Calculated properties

- amorphous Si3N4 with 4.3 NH2 and 4.3 NH per nm², reaction N-H* + HfI4 → N-HfI3* + HI at a full inhibitor layer of butanal (bound by butanal → C4H8O*; 0.9 per nm²), 1.16 nm² cell: optB88-vdW//r²SCAN+rVV10 (remark: not checked against measurements; its edge-sharing tetrahedra may be unusually reactive; one patch of a glass that a learned potential made; the slab has a lower form) transition-state energy relative to the separated reactants -1.23 eV, E_TS − E_IS, with the adsorbed state as initial state (IS) 0.49 eV, transition-state energy difference between the inhibited and uninhibited surfaces (inhibited − uninhibited, each at its best site) 0.09 eV
- amorphous oxide with a metal composition of In:Ga:Zn = 10:1:1, O atom (bonded to 3 In and 1 Zn at 2.10 to 2.20 Å), defect-free, melt-quenched sample 1: LAK on r²SCAN geometries (remark: such values missed their lab check; a learned potential made the glass) electric quadrupole coupling constant C_Q of the O-17 nucleus -1.77 MHz
- zeta-diniobium pentoxide, Ruᵢ: r²SCAN with HSE06 band edges (remark: a lower state may be missing; less sure for a partly filled d or f shell; an unsure finite-size correction; the carriers may be the host's own; a charge may not be stable; the host's gap is unsure) transition level (+6/+5) above E_v 0.55 eV, transition level (+6/+5) below E_c 3.52 eV
- Ta [Im-3m], randomly placed P atoms on Ta sites, 6.0 per 100 lattice sites: DFT-PBEsol DOS at E_F 1.0 states/(eV atom)
- dissociation of adsorbed NiCl₂ into adsorbed NiCl and an adsorbed Cl atom on Ni-terminated δ-Ni₂Si(100) (axes b < a < c): harmonic transition-state theory on optB88-vdW//rev-vdW-DF2 (remark: the same calculation in rev-vdW-DF2 missed its lab check on barriers) log10 k_fwd (s⁻¹) at 200 °C 10.2, log10 k_fwd (s⁻¹) at 300 °C 10.7, log10 k_fwd (s⁻¹) at 400 °C 11.0, log10(k_rev/s⁻¹) at 300 °C, per site at unit coverages 9.7, reactive sticking coefficient at 300 °C (log10) 0.0
- Si₃H₈* on the Si-terminated RhSi(011) surface (MnP structure type, axes b < a < c): detailed balance with unit sticking on r²SCAN+rVV10//rev-vdW-DF2 (remark: the same calculation in rev-vdW-DF2 missed its lab check on binding energies; some starts fell apart, so it may be short-lived) log10(k_d/s⁻¹) for desorption at 200 °C 4.6, log10(k_d/s⁻¹) for desorption at 300 °C 7.2, log10(k_d/s⁻¹) for desorption at 400 °C 8.9
- Ni-doped tetragonal (P42/nmc) HfO₂ with Ni on 9.38% of cation sites and compensating vacancies on 4.69% of O sites, zero stress, one Hf₂₉Ni₃O₆₁ special quasirandom structure (SQS): hybrid DFT (HSE06) (remark: the same calculation in r2SCAN+rVV10 missed its lab check; the tetragonal cell is distorted, and is tetragonal only on average) mean static relative permittivity at constant strain 21.5, lowest principal static dielectric constant at constant strain 20.4, intermediate principal clamped static permittivity ε^S 21.9, ε_max^S (static, largest principal value) 22.2
- ZnO (zinc monoxide) [P6₃mc], Sc substituting for Zn at the I1 intrinsic stacking fault on (0001), q = +1: HSE06 on r²SCAN geometries (remark: not checked against measurements) dopant segregation energy at the site closest to the fault plane, taken from the side of the polar fault with the lower dopant energy, negative values meaning segregation is favored 0.016 eV, minimum segregation energy over sites near the planar fault, for the side of the polar fault on which the defect has the lower energy, negative if bound to the fault -0.003 eV